r2SCAN meta-GGA run on Rb1 S2 Y1 in R-3m, #166, (11-20) surface, 8.2 Å film finished: avg. NN distance rNN = 2.806 angstrom, separation of the film's two opposite outermost atomic planes = 6.718 angstrom, separation of the closest pair of atoms = 2.587 angstrom
DFT (PBEsol) run on B2 YRh, (110) surface, 7.2 Å film finished: avg. NN distance rNN = 2.863 angstrom, separation of the film's two opposite outermost atomic planes = 4.897 angstrom, separation of the closest pair of atoms = 2.787 angstrom
DFT (PBE) run on orthorhombic MnP in Pnma, (001) surface, 8.8 Å film finished: avg. NN distance rNN = 2.281 angstrom, separation of the film's two opposite outermost atomic planes = 8.030 angstrom, separation of the closest pair of atoms = 2.245 angstrom
DFT (PBE) run on C1 Ge1 Se1 Zn1 in R3m, #160, (11-20) surface, 7.1 Å film finished: avg. NN distance rNN = 2.075 angstrom, separation of the film's two opposite outermost atomic planes = 6.459 angstrom, separation of the closest pair of atoms = 1.894 angstrom
DFT (PBEsol) run on Rb2 Se3 in Cmc21, #36, (110) surface, 18.7 Å film finished: avg. NN distance rNN = 2.790 angstrom, separation of the film's two opposite outermost atomic planes = 17.79 angstrom, separation of the closest pair of atoms = 2.380 angstrom
r2SCAN meta-GGA run on MgGe3O4, sheet finished: avg. NN distance rNN = 1.995 angstrom, thickness d from the bottommost to the topmost atom = 1.992 angstrom, lattice parameter a = 5.161 angstrom, average distance between Ge and its 4 nearest neighbours = 2.068 angstrom
DFT (PBE) run on LiSn in P2/m, (110) surface, 5.4 Å film finished: avg. NN distance rNN = 2.905 angstrom, separation of the film's two opposite outermost atomic planes = 3.430 angstrom, separation of the closest pair of atoms = 2.878 angstrom
PBE+D3(BJ) run on As1 Cl1 Mg1 Zn1 in P3m1, #156, 2D form, 3 layers finished: avg. NN distance rNN = 2.464 angstrom, thickness d from the bottommost to the topmost atom = 16.90 angstrom, mean interlayer d-spacing = 6.638 angstrom